Simulation summary

Calculations on RuAl7 [Pmmm] with PBEsol yield a Debye temperature from elastic wave velocities of 470.9 K.